Relaxed structures from a DFT study of Hf on Ga's site next to a vacancy of Ga in Ga2O3 (C2/m)

They can include metastable forms and reference structures, such as a clean host or a free molecule. Learned potentials proposed many of the starting structures, and made any amorphous part.

A periodic cell (Ga66HfO102, charge +1, net moment 1 μB), relaxed in HSE06:
169
Lattice="-3.3507 -4.5598 -11.2842 -1.3888 -12.1593 5.641 -10.8679 6.0797 -5.6454" pbc="T T T"
Ga -13.515 1.476 -15.292
O -13.043 -4.632 -13.471
O -12.996 -1.511 -13.515
O -13.091 1.527 -13.518
Ga -10.198 -3.046 -12.956
Ga -10.224 -0.001 -12.958
O -9.178 -4.549 -12.655
O -9.21 -1.511 -12.689
Ga -13.434 -3.048 -12.373
Ga -13.424 -0.017 -12.351
Ga -13.277 -6.074 -12.247
O -5.4 -4.509 -11.663
O -11.521 -3.032 -11.656
O -11.536 0.028 -11.654
O -11.428 -6.1 -11.627
O -13.432 -7.639 -10.9
O -7.417 -6.072 -10.919
O -13.445 -4.569 -10.893
O -7.446 -3.026 -10.898
O -13.555 -1.482 -10.908
Ga -5.535 -3.03 -10.297
Ga -11.66 -10.646 -10.24
Ga -11.59 -7.599 -10.202
Ga -5.552 -6.121 -10.208
Ga -11.617 -4.543 -10.216
Ga -11.716 -1.515 -10.247
Ga -11.723 1.556 -10.246
O -9.708 -7.601 -9.905
O -3.642 -6.106 -9.932
O -9.734 -4.552 -9.896
O -9.818 -1.536 -9.907
O -9.824 1.58 -9.92
Ga -8.75 -9.132 -9.611
Ga -8.743 -6.07 -9.613
Ga -8.782 -3.019 -9.6
Ga -8.932 0.025 -9.594
O -12.024 -12.157 -9.097
O -11.991 -9.121 -9.079
O -11.964 -6.078 -9.061
O -5.843 -4.55 -9.104
O -12.021 -3.039 -9.067
O -5.766 -1.51 -9.103
O -12.005 0.025 -9.085
O -12.047 3.09 -9.089
O -5.899 -7.643 -9.049
O -8.238 -12.157 -7.902
O -8.35 0.017 -7.857
O -8.359 -9.124 -7.829
O -8.308 -6.059 -7.839
O -8.32 -3.014 -7.832
Hf -6.134 -12.122 -7.537
Ga -11.564 -9.106 -7.301
Ga -5.365 -7.764 -7.269
Ga -11.548 -6.072 -7.278
Ga -5.432 -4.614 -7.313
Ga -11.536 -3.032 -7.309
Ga -5.42 -1.537 -7.291
Ga -11.551 0.033 -7.316
Ga -11.575 3.085 -7.309
O -10.601 -10.649 -7.039
O -4.367 -9.19 -6.963
O -10.564 -7.596 -6.996
O -4.455 -6.133 -7.028
O -10.565 -4.549 -6.974
O -4.453 -3.068 -7.041
O -10.581 -1.499 -6.997
O -10.581 1.559 -7.027
O -10.588 4.614 -7.032
Ga -8.743 -13.74 -6.652
Ga -8.643 -7.581 -6.698
Ga -8.651 -4.545 -6.678
Ga -2.554 -3.045 -6.701
Ga -8.67 -1.5 -6.671
Ga -8.676 1.537 -6.684
Ga -8.753 -10.573 -6.627
O -4.475 -12.187 -6.215
O -6.897 -13.529 -6.042
O -6.897 -10.782 -6.029
O -12.932 -9.087 -6.037
O -6.777 -7.638 -6.005
O -12.923 -6.072 -6.019
O -6.772 -4.561 -6.006
O -6.776 -1.513 -6.015
O -6.784 1.517 -6.018
O -9.013 -12.156 -5.279
O -8.845 -9.12 -5.255
O -8.829 -6.07 -5.275
O -2.715 -4.539 -5.291
O -8.828 -3.037 -5.258
O -2.71 -1.497 -5.304
O -8.834 0 -5.272
O -8.84 3.039 -5.289
O -4.789 -12.17 -4.808
Ga -6.918 -9.14 -4.651
Ga -7.207 -12.168 -4.617
Ga -13.079 -7.556 -4.61
Ga -6.944 -6.092 -4.599
Ga -6.935 -3.048 -4.597
Ga -6.945 -0.006 -4.599
Ga -6.959 3.039 -4.606
O -4.968 -15.218 -4.478
O -5.026 -9.114 -4.261
O -11.175 -7.565 -4.27
O -5.04 -6.063 -4.271
O -5.026 -3.032 -4.281
O -5.029 -0.001 -4.297
O -11.166 1.49 -4.269
O -11.193 -4.534 -4.19
O -11.152 -1.524 -4.248
Ga -3.943 -10.547 -4.05
Ga -3.932 -13.771 -4.048
Ga -10.194 -9.085 -3.969
Ga -4.048 -7.574 -4.003
Ga -10.175 -6.057 -3.987
Ga -4.045 -4.55 -3.984
Ga -10.164 -3.031 -3.955
Ga -4.039 -1.516 -3.986
Ga -10.167 -0.012 -3.95
Ga -10.178 3.014 -3.98
O -7.202 -10.675 -3.46
O -7.277 -7.623 -3.457
O -7.283 1.512 -3.451
O -7.28 -4.561 -3.434
O -7.262 -1.529 -3.435
O -3.664 -13.665 -2.27
O -3.643 -10.671 -2.258
O -9.715 -9.102 -2.207
O -3.572 -7.612 -2.23
O -9.707 -6.058 -2.213
O -3.57 -4.568 -2.21
O -9.773 -3.006 -2.163
O -3.576 -1.518 -2.215
O -3.626 1.519 -2.207
Ga -6.826 -10.648 -1.661
Ga -6.838 -7.608 -1.685
Ga -6.773 -4.57 -1.674
Ga -6.767 -1.532 -1.671
O -5.825 -12.164 -1.408
O -5.851 -9.127 -1.376
O -5.821 -6.104 -1.384
O -5.786 -3.053 -1.371
O -11.926 -4.514 -1.27
Ga -3.948 -9.124 -1.085
Ga -10.063 -7.584 -1.053
Ga -3.918 -6.088 -1.07
Ga -3.922 -0.013 -1.057
Ga -3.921 -12.157 -1.045
Ga -9.952 -4.558 -1.029
Ga -3.878 -3.049 -1.042
O -2.036 -9.135 -0.381
O -8.164 -7.602 -0.373
O -2.025 -6.087 -0.376
O -8.102 -4.578 -0.368
O -2.034 -3.023 -0.356
O -4.096 -7.615 0.305
O -4.084 -10.603 0.37
O -10.191 -6.082 0.359
O -4.053 -4.601 0.388
Ga -2.151 -7.601 0.885
Ga -2.237 -10.545 1.127
Ga -2.214 -4.628 1.161
O -6.433 -9.12 1.371
O -6.404 -6.082 1.377
Ga -5.442 -7.609 1.578
Ga -5.448 -10.641 1.658
O -2.554 -12.093 2.212
O -2.537 -6.233 2.242
O -2.518 -8.96 2.27
Ga -2.113 -12.097 3.98

A periodic cell (Ga66HfO102, charge +2, net moment 2 μB), relaxed in HSE06:
169
Lattice="-3.3507 -4.5598 -11.2842 -1.3888 -12.1593 5.641 -10.8679 6.0797 -5.6454" pbc="T T T"
Ga -13.444 1.559 -15.284
O -13.053 -4.576 -13.487
O -13.062 -1.465 -13.537
O -12.781 1.642 -13.511
Ga -10.103 -3.062 -13.075
Ga -10.152 -0.09 -12.998
O -9.156 -1.558 -12.679
O -9.194 -4.577 -12.626
Ga -13.382 -2.996 -12.428
Ga -13.446 -6.079 -12.313
Ga -13.349 0.035 -12.336
O -11.486 -2.989 -11.825
O -11.496 -0.002 -11.681
O -11.455 -6.09 -11.599
O -5.39 -4.551 -11.596
O -13.544 -1.516 -10.96
O -13.505 -7.517 -10.857
O -7.449 -6.085 -10.9
O -13.479 -4.623 -10.899
O -7.437 -3.035 -10.91
Ga -11.559 -4.404 -10.582
Ga -11.626 -7.772 -10.515
Ga -11.665 -1.446 -10.302
Ga -5.537 -6.06 -10.22
Ga -5.547 -3.028 -10.205
Ga -11.679 1.57 -10.197
O -9.773 1.518 -9.951
O -9.851 -7.594 -9.885
O -3.604 -6.02 -9.878
O -9.803 -4.572 -9.888
O -9.776 -1.532 -9.945
Ga -8.825 -9.12 -9.641
Ga -8.798 -6.096 -9.636
Ga -8.771 -3.039 -9.62
Ga -8.797 -0.004 -9.639
O -12 -3.071 -9.296
O -12.034 -9.159 -9.248
O -12.046 -12.198 -9.13
O -5.848 -7.581 -9.062
O -5.908 -4.549 -9.067
O -5.869 -1.49 -9.075
O -12.024 0.012 -9.091
O -12.012 3.081 -9.076
O -11.898 -6.381 -8.423
O -8.329 -6.147 -7.873
O -8.277 -3.045 -7.864
O -8.375 -0.041 -7.862
O -8.397 -12.111 -7.837
O -8.458 -9.078 -7.846
Ga -12.234 -9.587 -7.531
O -11.387 -6.985 -7.538
Ga -5.427 -13.682 -7.257
Ga -5.441 -10.624 -7.279
Ga -5.295 -7.568 -7.324
Ga -5.44 -4.542 -7.31
Hf -11.74 -3.282 -7.345
Ga -5.403 -1.48 -7.304
Ga -11.583 -0.029 -7.3
Ga -11.572 3.029 -7.303
O -10.744 -10.615 -7.105
O -10.661 -1.621 -7.065
O -4.462 -12.147 -6.98
O -4.402 -9.128 -7.003
O -4.364 -6.011 -7.046
O -10.459 -4.563 -6.975
O -4.445 -3.031 -7.032
O -10.597 1.494 -7.029
O -10.574 4.539 -7
Ga -8.644 -13.665 -6.683
Ga -8.777 -10.607 -6.684
Ga -8.416 -7.602 -6.669
Ga -8.643 -4.589 -6.718
Ga -8.69 -1.556 -6.7
Ga -8.683 1.497 -6.738
Ga -2.616 -2.954 -6.567
O -6.786 1.497 -6.056
O -6.78 -13.659 -5.977
O -6.792 -10.61 -6.005
O -12.962 -9.092 -5.964
O -6.639 -7.611 -6.018
O -6.773 -4.589 -6.023
O -6.758 -1.519 -6.021
O -13.008 -6.013 -5.807
O -8.853 -12.125 -5.299
O -8.834 -9.085 -5.339
O -8.784 -6.157 -5.333
O -2.697 -4.558 -5.293
O -8.808 -3.021 -5.272
O -8.85 -0.034 -5.312
O -8.829 3.024 -5.342
O -2.76 -1.537 -5.227
Ga -6.958 3.004 -4.667
Ga -6.925 -12.141 -4.604
Ga -6.878 -9.156 -4.596
Ga -13.087 -7.501 -4.581
Ga -6.891 -6.092 -4.603
Ga -6.94 -3.043 -4.623
Ga -6.958 -0.031 -4.649
O -11.152 -7.597 -4.419
O -4.965 -9.135 -4.251
O -4.985 -6.099 -4.264
O -5.039 -3.061 -4.257
O -11.168 -1.511 -4.254
O -11.14 1.536 -4.258
O -5 -15.185 -4.23
O -4.99 -12.122 -4.236
O -11.165 -4.528 -4.223
O -5.068 -0.004 -4.243
Ga -10.196 -6.073 -4.108
Ga -10.193 -9.107 -4.046
Ga -3.982 -7.61 -3.961
Ga -4.025 -4.565 -3.967
Ga -10.158 -3.022 -3.979
Ga -10.166 0.003 -3.987
Ga -10.155 3.07 -4.036
Ga -4.027 -13.657 -3.939
Ga -3.956 -10.629 -3.942
Ga -4.08 -1.52 -3.939
O -7.247 -7.625 -3.484
O -7.28 -4.582 -3.483
O -7.311 1.497 -3.51
O -7.283 -10.641 -3.446
O -7.287 -1.536 -3.444
O -9.735 -9.147 -2.271
O -9.735 -6.128 -2.311
O -3.546 -13.666 -2.168
O -3.364 -10.562 -2.184
O -3.491 -7.63 -2.18
O -3.573 -4.559 -2.19
O -9.716 -3.029 -2.183
O -3.617 -1.522 -2.17
O -3.614 1.525 -2.189
Ga -6.806 -10.656 -1.676
Ga -6.809 -7.615 -1.712
Ga -6.752 -4.596 -1.748
Ga -6.785 -1.544 -1.699
O -5.763 -12.136 -1.387
O -5.828 -9.128 -1.41
O -5.798 -6.113 -1.415
O -11.953 -4.557 -1.31
O -5.839 -3.066 -1.343
Ga -10.057 -4.632 -1.18
Ga -10.06 -7.634 -1.133
Ga -3.826 -12.113 -1.002
Ga -3.895 -6.086 -1.031
Ga -3.911 -3.041 -1.019
Ga -3.912 0.007 -1.025
Ga -3.983 -9.097 -0.946
O -8.156 -4.621 -0.506
O -8.165 -7.625 -0.435
O -2.036 -6.068 -0.334
O -2.027 -3.027 -0.34
O -2.135 -9.092 -0.186
O -10.199 -6.09 0.282
O -4.177 -10.579 0.381
O -4.123 -7.556 0.388
O -4.1 -4.536 0.388
Ga -8.322 -6.174 0.935
Ga -2.257 -10.669 1.142
Ga -2.231 -7.598 1.134
Ga -2.188 -4.55 1.057
O -6.444 -6.078 1.316
O -6.458 -9.112 1.366
Ga -5.477 -10.637 1.679
Ga -5.47 -7.595 1.667
O -2.553 -6.051 2.236
O -2.598 -12.152 2.334
O -2.59 -9.115 2.288
Ga -2.072 -12.168 4.059

A periodic cell (Ga66HfO102), relaxed in HSE06:
169
Lattice="-3.3507 -4.5598 -11.2842 -1.3888 -12.1593 5.641 -10.8679 6.0797 -5.6454" pbc="T T T"
Ga -13.501 1.544 -15.29
O -13.055 -4.579 -13.482
O -13.083 -1.482 -13.539
O -13.041 1.561 -13.511
Ga -10.097 -2.997 -13.057
Ga -10.173 0.054 -12.99
O -9.179 -1.462 -12.686
O -9.202 -4.542 -12.63
Ga -13.392 -3.002 -12.417
Ga -13.389 0.04 -12.366
Ga -13.432 -6.091 -12.309
O -11.486 -2.981 -11.811
O -11.508 0.023 -11.682
O -11.466 -6.089 -11.575
O -5.403 -4.548 -11.613
O -13.551 -1.518 -10.964
O -13.532 -7.543 -10.88
O -7.452 -6.084 -10.913
O -13.49 -4.616 -10.905
O -7.444 -3.024 -10.914
Ga -11.556 -4.417 -10.567
Ga -11.666 -7.746 -10.349
Ga -11.665 -1.45 -10.316
Ga -5.559 -6.068 -10.231
Ga -5.561 -3.023 -10.21
Ga -11.68 1.556 -10.247
O -9.769 1.515 -9.951
O -9.79 -7.633 -9.946
O -3.641 -6.051 -9.927
O -9.787 -4.576 -9.889
O -9.774 -1.537 -9.946
Ga -8.784 -9.14 -9.647
Ga -8.801 -6.113 -9.629
Ga -8.769 -3.044 -9.612
Ga -8.797 -0.009 -9.637
O -11.999 -3.075 -9.297
O -12.103 -9.215 -9.197
O -12.053 -12.186 -9.116
O -5.869 -7.601 -9.079
O -5.906 -4.55 -9.072
O -5.876 -1.486 -9.067
O -12.017 0.001 -9.101
O -12.003 3.065 -9.105
O -11.707 -6.584 -8.565
O -8.287 -6.136 -7.873
O -8.258 -3.04 -7.86
O -8.391 -0.047 -7.855
O -8.361 -12.109 -7.838
O -8.424 -9.061 -7.845
O -11.237 -7.196 -7.525
Ga -11.767 -9.097 -7.428
Hf -11.765 -3.367 -7.355
Ga -5.435 -13.692 -7.259
Ga -5.438 -10.64 -7.287
Ga -5.338 -7.59 -7.331
Ga -5.435 -4.541 -7.308
Ga -5.406 -1.48 -7.292
Ga -11.58 -0.068 -7.313
Ga -11.579 3.008 -7.328
O -10.639 -10.526 -7.067
O -10.682 -1.675 -7.071
O -4.458 -12.161 -6.984
O -4.416 -9.137 -7.007
O -4.421 -6.045 -7.021
O -10.428 -4.572 -6.964
O -4.454 -3.024 -7.02
O -10.605 1.472 -7.032
O -10.581 4.524 -7.027
Ga -8.663 -13.647 -6.681
Ga -8.715 -10.6 -6.677
Ga -8.43 -7.579 -6.661
Ga -8.622 -4.586 -6.717
Ga -2.566 -3.009 -6.667
Ga -8.707 -1.566 -6.693
Ga -8.692 1.493 -6.726
O -6.786 -13.656 -5.979
O -6.785 -10.61 -6.002
O -12.932 -9.106 -6.021
O -6.653 -7.618 -5.999
O -6.769 -4.579 -6.006
O -6.766 -1.509 -6.01
O -6.793 1.499 -6.048
O -13.007 -6.009 -5.823
O -8.841 -12.124 -5.287
O -8.824 -9.071 -5.323
O -8.778 -6.147 -5.316
O -2.694 -4.559 -5.287
O -8.807 -3.016 -5.262
O -2.746 -1.561 -5.268
O -8.859 -0.033 -5.307
O -8.838 3.021 -5.333
Ga -6.928 -12.141 -4.593
Ga -6.882 -9.138 -4.584
Ga -13.093 -7.52 -4.616
Ga -6.895 -6.077 -4.579
Ga -6.941 -3.034 -4.601
Ga -6.959 -0.027 -4.638
Ga -6.968 3.018 -4.649
O -11.148 -7.608 -4.433
O -5.026 -15.177 -4.268
O -5.042 -3.054 -4.255
O -11.173 -1.519 -4.25
O -5.061 -0.008 -4.256
O -11.15 1.521 -4.264
O -4.998 -12.112 -4.237
O -4.969 -9.131 -4.243
O -4.991 -6.09 -4.249
O -11.175 -4.535 -4.229
Ga -10.202 -6.076 -4.101
Ga -4.042 -13.66 -3.961
Ga -10.185 -9.113 -4.031
Ga -3.985 -7.602 -3.966
Ga -4.019 -4.555 -3.978
Ga -10.164 -3.032 -3.978
Ga -4.058 -1.523 -3.971
Ga -10.17 -0.007 -3.98
Ga -10.174 3.061 -4.036
Ga -3.954 -10.625 -3.941
O -7.249 -7.613 -3.462
O -7.286 -4.57 -3.455
O -7.302 1.507 -3.499
O -7.29 -10.631 -3.441
O -7.293 -1.521 -3.43
O -9.739 -9.147 -2.256
O -9.74 -6.119 -2.301
O -3.554 -13.66 -2.199
O -3.347 -10.553 -2.186
O -3.508 -7.626 -2.181
O -3.565 -4.557 -2.2
O -9.709 -3.034 -2.188
O -3.615 -1.512 -2.191
O -3.638 1.542 -2.191
Ga -6.814 -10.651 -1.668
Ga -6.816 -7.599 -1.688
Ga -6.789 -4.572 -1.7
Ga -6.797 -1.522 -1.677
O -5.763 -12.129 -1.394
O -5.835 -9.121 -1.406
O -5.812 -6.092 -1.394
O -5.833 -3.047 -1.369
O -11.957 -4.568 -1.333
Ga -10.069 -7.623 -1.12
Ga -10.053 -4.617 -1.141
Ga -3.819 -12.133 -1.019
Ga -3.899 -6.08 -1.041
Ga -3.914 -3.036 -1.042
Ga -3.922 0.012 -1.037
Ga -3.988 -9.095 -0.944
O -8.176 -7.618 -0.415
O -8.173 -4.598 -0.443
O -2.035 -3.037 -0.363
O -2.033 -6.087 -0.343
O -2.138 -9.096 -0.188
O -10.232 -6.104 0.289
O -4.182 -10.58 0.377
O -4.129 -7.561 0.387
O -4.083 -4.558 0.365
Ga -8.351 -6.157 0.977
Ga -2.187 -4.562 1.036
Ga -2.268 -10.68 1.137
Ga -2.233 -7.607 1.125
O -6.448 -6.08 1.347
O -6.462 -9.109 1.363
Ga -5.484 -10.636 1.673
Ga -5.47 -7.597 1.674
O -2.559 -6.062 2.229
O -2.609 -12.17 2.318
O -2.596 -9.124 2.284
Ga -2.079 -12.18 4.045

A periodic cell (Ga66HfO102, charge +1, net moment 3 μB), relaxed in HSE06:
169
Lattice="-3.3507 -4.5598 -11.2842 -1.3888 -12.1593 5.641 -10.8679 6.0797 -5.6454" pbc="T T T"
Ga -13.539 1.514 -15.25
O -13.053 -4.558 -13.496
O -13.052 -1.517 -13.494
O -13.075 1.519 -13.483
Ga -10.168 -3.039 -12.963
Ga -10.215 -0.009 -12.931
O -9.189 -4.557 -12.655
O -9.201 -1.507 -12.654
Ga -13.383 -6.077 -12.352
Ga -13.39 -3.037 -12.342
Ga -13.419 -0.003 -12.334
O -11.504 -6.092 -11.671
O -11.511 -3.035 -11.659
O -5.396 -4.558 -11.631
O -11.542 0.007 -11.645
O -13.547 -7.595 -10.887
O -7.433 -6.085 -10.947
O -13.543 -4.585 -10.906
O -7.441 -3.033 -10.932
O -13.565 -1.52 -10.917
Ga -11.644 -7.635 -10.283
Ga -11.655 -4.519 -10.282
Ga -11.749 1.527 -10.276
Ga -11.688 -10.644 -10.235
Ga -5.559 -6.084 -10.233
Ga -5.558 -3.038 -10.231
Ga -11.686 -1.515 -10.222
O -9.699 1.566 -10.142
O -9.768 -7.601 -9.907
O -3.64 -6.092 -9.922
O -9.772 -4.562 -9.909
O -9.765 -1.502 -9.943
Ga -8.772 -6.079 -9.66
Ga -8.78 -9.133 -9.649
Ga -8.787 -3.028 -9.649
Ga -8.748 -0.008 -9.648
O -12.003 -12.146 -9.066
O -11.974 -9.119 -9.063
O -5.875 -7.616 -9.085
O -12.046 -6.083 -9.12
O -5.88 -4.56 -9.081
O -11.997 -3.045 -9.083
O -5.881 -1.513 -9.079
O -11.958 0.025 -9.092
O -12.026 2.992 -9.057
O -8.319 -9.173 -7.874
O -8.202 -6.084 -7.934
O -8.275 -3.001 -7.893
O -8.358 0.011 -7.877
O -8.396 -12.135 -7.835
Ga -5.426 -13.671 -7.285
Ga -5.404 -10.645 -7.314
Ga -11.623 -8.971 -7.282
Ga -5.405 -7.608 -7.314
Ga -5.417 -4.559 -7.31
Ga -11.564 -3.121 -7.3
Ga -5.432 -1.505 -7.3
Ga -11.549 -0.028 -7.302
Ga -11.557 3.022 -7.285
O -10.559 1.505 -7.052
O -4.425 -12.164 -7
O -4.42 -9.127 -7.016
O -10.489 -7.59 -6.981
O -4.44 -6.083 -7.023
O -10.483 -4.566 -7
O -4.451 -3.03 -7.021
O -10.585 -1.56 -7.032
O -10.574 4.559 -7.027
O -10.654 -10.595 -6.794
Ga -8.548 -7.615 -6.793
Ga -8.55 -4.538 -6.802
Ga -8.667 -13.68 -6.693
Ga -2.56 -3.033 -6.687
Ga -8.686 -1.528 -6.69
Ga -8.657 1.51 -6.703
Ga -8.602 -10.636 -6.649
O -6.777 -13.678 -6.006
O -6.741 -10.653 -6.008
O -12.954 -9.122 -6.003
O -6.744 -7.631 -6.023
O -6.758 -4.544 -6.02
O -6.79 -1.5 -6.022
O -6.781 1.531 -6.025
O -12.925 -6.085 -5.86
Hf -10.872 -6.057 -5.643
O -8.817 -6.093 -5.427
O -8.804 -12.155 -5.285
O -8.782 -9.128 -5.282
O -2.741 -4.57 -5.273
O -8.823 -3.037 -5.285
O -2.74 -1.541 -5.26
O -8.837 0.003 -5.3
O -8.828 3.043 -5.278
Ga -6.911 -12.164 -4.588
Ga -6.917 -9.123 -4.586
Ga -7.019 -6.085 -4.594
Ga -6.97 -3.039 -4.603
Ga -6.959 -0.003 -4.613
Ga -6.938 3.036 -4.597
Ga -13.194 -7.608 -4.493
O -5.028 -15.198 -4.276
O -5.009 -12.161 -4.268
O -5.016 -9.125 -4.272
O -11.25 -7.588 -4.306
O -5.076 -6.088 -4.281
O -11.258 -4.562 -4.29
O -5.068 -3.042 -4.272
O -11.143 -1.562 -4.259
O -5.06 0.005 -4.271
O -11.144 1.501 -4.289
Ga -4.045 -13.685 -3.957
Ga -4.029 -10.638 -3.97
Ga -10.118 -8.971 -4.008
Ga -4.059 -7.587 -3.989
Ga -4.096 -4.569 -3.984
Ga -10.17 -3.124 -3.983
Ga -4.092 -1.521 -3.982
Ga -10.171 -0.033 -3.988
Ga -10.178 3.025 -3.977
O -7.259 -10.647 -3.434
O -7.295 -7.607 -3.441
O -7.301 -4.566 -3.446
O -7.295 -1.514 -3.447
O -7.289 1.525 -3.449
O -3.565 -13.68 -2.193
O -3.574 -10.636 -2.198
O -9.758 -9.122 -2.23
O -3.585 -7.587 -2.218
O -9.684 -6.089 -2.162
O -3.603 -4.565 -2.217
O -9.725 -3.061 -2.199
O -3.602 -1.526 -2.217
O -3.613 1.529 -2.21
Ga -6.795 -10.647 -1.659
Ga -6.817 -7.603 -1.671
Ga -6.815 -4.562 -1.684
Ga -6.816 -1.519 -1.685
O -5.805 -12.162 -1.364
O -5.829 -9.114 -1.374
O -5.844 -6.081 -1.36
O -11.958 -4.564 -1.379
O -5.842 -3.044 -1.37
Ga -3.913 -9.108 -1.055
Ga -3.922 -6.081 -1.052
Ga -3.923 -3.044 -1.061
Ga -3.919 -0.002 -1.061
Ga -3.859 -12.154 -1.049
Ga -10.084 -7.643 -1.004
Ga -10.08 -4.527 -1.002
O -2.051 -9.11 -0.363
O -8.184 -7.583 -0.385
O -2.028 -6.078 -0.37
O -8.17 -4.585 -0.379
O -2.036 -3.047 -0.365
O -4.121 -10.618 0.373
O -4.087 -7.585 0.36
O -10.224 -6.074 0.392
O -4.086 -4.563 0.354
Ga -2.179 -7.605 1.032
Ga -2.193 -4.571 1.04
Ga -2.326 -10.612 1.154
O -6.431 -9.106 1.363
O -6.436 -6.085 1.4
Ga -5.466 -10.638 1.659
Ga -5.423 -7.599 1.653
O -2.605 -9.076 2.246
O -2.521 -6.087 2.201
O -2.668 -12.156 2.29
Ga -2.092 -12.16 4.013

A periodic cell (Ga66HfO102, charge -1, net moment 1 μB), relaxed in HSE06:
169
Lattice="-3.3507 -4.5598 -11.2842 -1.3888 -12.1593 5.641 -10.8679 6.0797 -5.6454" pbc="T T T"
Ga -13.532 -1.537 -15.257
Ga -13.537 1.511 -15.252
O -13.054 -4.559 -13.517
O -13.064 -1.526 -13.49
O -13.074 1.511 -13.486
Ga -10.167 0.028 -12.955
Ga -10.186 -3.03 -12.938
O -9.188 -4.551 -12.666
O -9.192 -1.506 -12.664
Ga -13.375 -6.078 -12.359
Ga -13.39 -3.054 -12.329
Ga -13.391 -0.007 -12.321
O -11.526 -6.094 -11.705
O -11.508 0.009 -11.655
O -5.396 -4.561 -11.628
O -11.518 -3.021 -11.644
O -13.583 -4.531 -10.962
O -13.584 -7.623 -10.942
O -7.448 -6.081 -10.936
O -7.432 -3.029 -10.928
O -13.573 -1.508 -10.92
Ga -11.663 1.519 -10.252
Ga -11.686 -10.616 -10.244
Ga -5.569 -6.082 -10.233
Ga -11.713 -4.605 -10.153
Ga -5.547 -3.033 -10.23
Ga -11.679 -1.533 -10.239
Ga -11.717 -7.512 -10.127
O -9.775 -7.612 -9.933
O -3.646 -6.094 -9.92
O -9.767 -4.533 -9.928
O -9.764 -1.493 -9.923
O -9.756 1.57 -9.908
Ga -8.823 -6.073 -9.655
Ga -8.786 -9.125 -9.648
Ga -8.786 -3.015 -9.648
Ga -8.787 0.039 -9.629
O -12.017 -12.148 -9.09
O -12.016 -9.107 -9.077
O -5.873 -7.611 -9.086
O -12.101 -6.054 -9.116
O -5.87 -4.556 -9.077
O -12.021 -3.032 -9.068
O -5.869 -1.511 -9.075
O -12.001 -0.001 -9.091
O -12.068 3 -9.047
O -8.259 -9.162 -7.889
O -8.208 -6.082 -7.939
O -8.257 -2.998 -7.892
O -8.329 0.001 -7.855
O -8.338 -12.153 -7.842
Ga -5.423 -13.671 -7.285
Ga -5.43 -10.644 -7.309
Ga -11.564 -9.048 -7.3
Ga -5.402 -7.605 -7.315
Ga -5.401 -4.559 -7.307
Ga -11.561 -3.113 -7.299
Ga -5.415 -1.508 -7.298
Ga -11.552 -0.032 -7.317
Ga -11.562 3.015 -7.289
O -4.433 -12.158 -7.015
O -10.581 -10.605 -7.028
O -4.435 -9.128 -7.03
O -10.462 -7.628 -6.978
O -4.43 -6.084 -7.023
O -10.462 -4.534 -6.978
O -4.437 -3.035 -7.012
O -10.576 -1.555 -7.029
O -10.574 1.5 -7.012
O -10.579 4.552 -7.028
Ga -8.538 -7.624 -6.795
Ga -8.539 -4.536 -6.8
Ga -8.668 -13.672 -6.687
Ga -8.676 -10.634 -6.675
Ga -2.529 -3.047 -6.678
Ga -8.67 -1.523 -6.688
Ga -8.658 1.514 -6.711
O -6.771 -13.678 -6.001
O -6.767 -10.653 -6.006
O -12.918 -9.129 -6.008
O -6.741 -7.622 -6.02
O -6.747 -4.544 -6.021
O -6.769 -1.504 -6.015
O -6.776 1.529 -6.014
O -12.932 -6.081 -5.868
Hf -10.88 -6.08 -5.704
O -8.817 -6.084 -5.433
O -8.826 -12.156 -5.278
O -8.803 -9.134 -5.272
O -2.705 -4.571 -5.273
O -8.807 -3.03 -5.283
O -2.728 -1.545 -5.261
O -8.83 0 -5.291
O -8.834 3.033 -5.272
Ga -6.925 -12.156 -4.594
Ga -6.937 -9.133 -4.589
Ga -7.018 -6.081 -4.592
Ga -6.953 -3.035 -4.597
Ga -6.952 0.004 -4.603
Ga -6.942 3.045 -4.59
Ga -13.182 -7.621 -4.495
O -5.022 -15.195 -4.272
O -5.011 -12.159 -4.266
O -5.026 -9.129 -4.269
O -11.251 -7.576 -4.308
O -5.065 -6.08 -4.285
O -11.256 -4.583 -4.315
O -5.045 -3.047 -4.273
O -11.145 -1.569 -4.278
O -5.046 0.006 -4.27
O -11.153 1.499 -4.285
Ga -4.022 -13.675 -3.968
Ga -4.011 -10.643 -3.983
Ga -10.174 -9.02 -3.995
Ga -4.065 -7.592 -3.993
Ga -4.061 -4.571 -3.989
Ga -10.176 -3.14 -4.004
Ga -4.076 -1.521 -3.979
Ga -10.177 -0.038 -3.997
O -7.264 -10.649 -3.424
O -7.282 -7.604 -3.445
O -7.29 -4.561 -3.447
O -7.27 -1.512 -3.448
O -7.278 1.527 -3.438
O -3.592 -13.693 -2.191
O -3.604 -10.623 -2.196
O -9.74 -9.106 -2.21
O -3.601 -7.588 -2.218
O -9.682 -6.086 -2.162
O -3.597 -4.563 -2.214
O -9.736 -3.062 -2.227
O -3.604 -1.522 -2.209
O -3.601 1.528 -2.202
Ga -6.795 -10.648 -1.652
Ga -6.824 -7.598 -1.67
Ga -6.834 -4.558 -1.67
Ga -6.827 -1.515 -1.672
O -5.801 -12.159 -1.356
O -5.838 -9.11 -1.366
O -5.84 -6.077 -1.379
O -11.964 -4.571 -1.393
O -5.841 -3.043 -1.386
Ga -3.845 -12.157 -1.072
Ga -3.921 -9.106 -1.051
Ga -3.926 -6.079 -1.055
Ga -3.932 -3.042 -1.055
Ga -10.08 -7.638 -1
Ga -10.07 -4.518 -1.006
Ga -3.93 0.001 -1.049
O -2.053 -9.108 -0.368
O -8.181 -7.592 -0.385
O -2.03 -6.083 -0.376
O -8.189 -4.626 -0.4
O -2.042 -3.043 -0.363
O -4.118 -10.612 0.378
O -4.088 -7.587 0.36
O -10.237 -6.095 0.384
O -4.084 -4.563 0.351
Ga -2.181 -7.609 1.028
Ga -2.196 -4.571 1.039
Ga -2.317 -10.622 1.15
O -6.426 -9.106 1.369
O -6.421 -6.083 1.36
Ga -5.459 -10.635 1.668
Ga -5.423 -7.594 1.663
O -2.591 -9.084 2.241
O -2.518 -6.091 2.194
O -2.673 -12.162 2.286
Ga -2.094 -12.166 4.008
